Calculated properties

A neutral Rh monovacancy in RhCo (P$\bar{6}$m2) (+2% biaxial (0001) strain, 36-atom supercell, Co-rich conditions) was studied in DFT-PBEsol, where its defect formation energy equals 2.63 eV. Within DFT-PBE, a neutral Cd monovacancy in Na$_{2}$CdPb (F$\bar{4}$3m) (32-atom supercell, elemental reference states) is found to have a defect formation energy of 0.58 eV. A neutral Cu vacancy in CuCrS2 (R3m) (28-atom cell, from the pure elements) was studied in DFT-PBEsol, where its defect formation energy equals 0.08 eV. A neutral Hf monovacancy (site 1 of 3) in Hf$_{3}$NbS$_{8}$ (P2/m) (24-atom supercell, elemental reference states) was studied in MACE-MPA-0 (machine-learned potential) (remark: doubtful: it includes the strain energy of another functional's geometry), where its defect formation energy equals 8.44 eV. Within r2SCAN+rVV10, neutral antisite Hf on the Sn sublattice in Hf$_{2}$CSn MAX phase (32-atom supercell, elemental reference states) (remark: doubtful: it includes the strain energy of another functional's geometry) is found to have a defect formation energy of 1.68 eV. Within PET-OMat-S (machine-learned potential), a neutral Ga monovacancy in CuAu-ordered GaP$_{0.5}$As$_{0.5}$ (32-atom supercell, elemental reference states) is found to have a defect formation energy of 3.44 eV. A neutral Mo monovacancy (site 1 of 2) in ordered W$_{0.25}$Mo$_{0.75}$N (P$\bar{6}$m2) (32-atom supercell, elemental reference states) was studied in rev-vdW-DF2 (remark: doubtful: it includes the strain energy of another functional's geometry), where its defect formation energy equals 1.28 eV. Within DFT (LDA), a neutral N monovacancy in ScN (scandium nitride) (Fm$\bar{3}$m) (N-rich limit, 32-atom supercell) is found to have a defect formation energy of 3.99 eV.